Simulation summary

## Ti2Te3 in P-31c
r²SCAN results
electronic DOS in a window of about ±0.4 eV centered on the Fermi energy: 0.736 states/eV per atom

## Ru3AuAlB7 in Pm, -2% biaxial strain in the (001) plane
GGA-PBE results
electronic DOS in a window of about ±0.4 eV centered on the Fermi energy: 0.251 states/eV per atom

## LiV2O4 in P2_1/m, -1.5% uniaxial strain along [001]
PBE+rVV10L results
electronic DOS in a window of about ±0.4 eV centered on the Fermi energy: 0.513 states/eV per atom
spin polarisation of the electronic states near the Fermi level: 91.07 %
max. atomic spin moment m_s: 1.383 μB

## W4GeSi7 in Amm2
SCAN results
electronic DOS in a window of about ±0.4 eV centered on the Fermi energy: 0.102 states/eV per atom

## AlB2As3 in P3m1
DFT-LDA results
electronic DOS in a window of about ±0.4 eV centered on the Fermi energy: 0.234 states/eV per atom

## PbTaCSn in P3m1
rev-vdW-DF2 results
electronic DOS in a window of about ±0.4 eV centered on the Fermi energy: 0.566 states/eV per atom

## Ba3Au2 in R-3, at 3 GPa
r²SCAN results
electronic DOS in a window of about ±0.4 eV centered on the Fermi energy: 0.819 states/eV per atom

## HfTi3Si4 in Pmn21, Pmn21 order with 20% unlike pairs
GGA-PBE results
electronic DOS in a window of about ±0.4 eV centered on the Fermi energy: 0.395 states/eV per atom
total energy minus that of the P21/m configuration in which 30% of pairs are unlike: -6.434 meV per atom

## MoCu5 in R-3c
GGA-PBEsol results
electronic DOS in a window of about ±0.4 eV centered on the Fermi energy: 0.765 states/eV per atom

## W2Re2S3Se5 in P3m1
PBE+D3(BJ) results
electronic DOS in a window of about ±0.4 eV centered on the Fermi energy: 0.441 states/eV per atom

## HfPt3SSe7 in Pm
optB88-vdW results
electronic DOS in a window of about ±0.4 eV centered on the Fermi energy: 0.190 states/eV per atom

## Si2CGe in Pm, -2.25% biaxial strain in the (001) plane
GGA-PBE results
electronic DOS in a window of about ±0.4 eV centered on the Fermi energy: 0.141 states/eV per atom
strain energy per atom: 13.47 meV per atom
⟨σ_∥⟩ (tension positive): -6.282 GPa

## Re3CuZn4 in Im-3m
DFT-LDA results
electronic DOS in a window of about ±0.4 eV centered on the Fermi energy: 0.824 states/eV per atom

## Ge3Si3C in Cm, +2% uniaxial strain along [001]
GFN1-xTB (tight binding) results
electronic DOS in a window of about ±0.4 eV centered on the Fermi energy: 0.107 states/eV per atom

## WMo2ReS8 in Pmm2
DFT-LDA results
electronic DOS in a window of about ±0.4 eV centered on the Fermi energy: 0.265 states/eV per atom

## Fe2CoPd in Amm2, on the lattice of Fe2CoNi
DFT-LDA results
electronic DOS in a window of about ±0.4 eV centered on the Fermi energy: 1.163 states/eV per atom
spin polarisation of the electronic states near the Fermi level: -17.35 %
max. atomic spin moment m_s: 2.537 μB